Within r²SCAN+rVV10, non-crystalline As9Si33Te58 (remark: a learned potential made the glass) is found to have a density of 4.38 g/cm³.
non-crystalline Si0.71Al0.23B0.06O1.855 was studied in r²SCAN+rVV10 (remark: a learned potential made the glass), where its density equals 2.312 g/cm³, its Young's modulus equals 72.174 GPa, its mean coordination of the cations equals 3.995, its mean bond length equals 1.642 Å and its formation energy equals -2.960 eV/atom.
Within r²SCAN+rVV10, non-crystalline Ge28S19Sb36Te17 (remark: a learned potential made the glass) is found to have a density of 5.224 g/cm³, a Young's modulus of 31.474 GPa, a mean coordination of 2.987, a mean bond length of 2.646 Å and a formation energy of 0.006 eV/atom.
Within r²SCAN+rVV10, amorphous Ge13Sb8Te79 (remark: a learned potential made the glass) is found to have a density of 5.60 g/cm³.
non-crystalline Si0.82La0.18O1.91 was studied in r²SCAN+rVV10 (remark: a learned potential made the glass), where its density equals 3.096 g/cm³, its Young's modulus equals 64.966 GPa, its mean coordination of the cations equals 4.426, its mean bond length equals 1.846 Å and its formation energy equals -3.109 eV/atom.
Within a learned potential, amorphous Si44Ta32Y24 oxide is found to have a density of 4.744 g/cm³, a number density of 69.878 atoms/nm³ and a mean coordination of the cations of 5.119.
Within r²SCAN+rVV10, non-crystalline Ta0.52Si0.28Hf0.2O2.26 (remark: a learned potential made the glass) is found to have a density of 6.38 g/cm³.
Within r²SCAN+rVV10, non-crystalline Si0.54Hf0.25Nb0.13Ga0.08O2.025 (remark: a learned potential made the glass) is found to have a density of 4.278 g/cm³, a Young's modulus of 76.781 GPa, a mean coordination of the cations of 4.624, a mean bond length of 1.823 Å and a formation energy of -3.031 eV/atom.
amorphous Sb21Ga11Se68 was studied in a learned potential, where its density equals 4.970 g/cm³ and its number density equals 34.426 atoms/nm³.
non-crystalline W0.6Si0.4 was studied in r2SCAN meta-GGA (remark: a learned potential made the glass), where its density equals 13.586 g/cm³, its mean coordination equals 12.06, its mean bond length equals 2.766 Å and its formation energy equals 0.116 eV/atom.
non-crystalline Sn0.66Zn0.34O1.66 was studied in r²SCAN+rVV10 (remark: a learned potential made the glass), where its density equals 6.34 g/cm³.
amorphous Al53Y47 oxynitride with 39% N was studied in r²SCAN+rVV10 (remark: a learned potential made the glass), where its density equals 4.22 g/cm³.
non-crystalline B0.57Al0.43O1.5 was studied in r²SCAN+rVV10 (remark: a learned potential made the glass), where its density equals 2.465 g/cm³, its Young's modulus equals 82.033 GPa, its mean coordination of the cations equals 3.721, its mean bond length equals 1.603 Å and its formation energy equals -2.797 eV/atom.
amorphous In38Ga33Zn29 oxide was studied in r²SCAN+rVV10 (remark: a learned potential made the glass), where its density equals 6.04 g/cm³.
Within r²SCAN+rVV10, non-crystalline Al0.55La0.29Nb0.16O1.66 (remark: a learned potential made the glass) is found to have a density of 4.58 g/cm³.
non-crystalline Si0.68Y0.19La0.13OxNy (N/(N+O) = 0.29) was studied in a learned potential, where its density equals 3.730 g/cm³, its number density equals 74.279 atoms/nm³ and its mean coordination of the cations equals 4.882.